DFT results

According to r2SCAN+SOC, Li2AlO4B (P21/c, no. 14) has a valence spin splitting of 0.00 meV, a valence spin splitting coefficient α of 0.00 eV Å, a conduction spin splitting of 0.00 meV and a conduction spin splitting coefficient α of 0.00 eV Å.
According to r2SCAN+SOC, ZrHfO4 (P-4m2, no. 115) has a valence spin splitting of 15 meV and a conduction spin splitting of 0.00 meV.
According to r2SCAN+SOC, GaBeAcO4 (I-4, no. 82) has a valence spin splitting of 100 meV and a conduction spin splitting of 0.00 meV.
At the r2SCAN+SOC level, U3SrK4O12 (Im-3m, no. 229) shows a valence spin splitting of 0.00 meV, a valence spin splitting coefficient α of 0.00 eV Å, a conduction spin splitting of 0.00 meV and a conduction spin splitting coefficient α of 0.00 eV Å.
At the r2SCAN+SOC level, GaLiSi2O6 clinopyroxene (C2/c, no. 15) shows a valence spin splitting of 0.00 meV, a valence spin splitting coefficient α of 0.00 eV Å, a conduction spin splitting of 0.00 meV and a conduction spin splitting coefficient α of 0.00 eV Å.
At the r2SCAN+SOC level, C26H14Cl2N2O4 (P-1, no. 2) shows a valence spin splitting of 0.00 meV, a valence spin splitting coefficient α of 0.00 eV Å, a conduction spin splitting of 0.00 meV and a conduction spin splitting coefficient α of 0.00 eV Å.
According to r2SCAN+SOC, C13H13F2IN2 (P-1, no. 2) has a valence spin splitting of 0.00 meV, a valence spin splitting coefficient α of 0.00 eV Å, a conduction spin splitting of 0.00 meV and a conduction spin splitting coefficient α of 0.00 eV Å.
At the r2SCAN+SOC level, Cd2P2Se6 (C2/m, no. 12) shows a valence spin splitting of 0.00 meV, a valence spin splitting coefficient α of 0.00 eV Å, a conduction spin splitting of 0.00 meV and a conduction spin splitting coefficient α of 0.00 eV Å.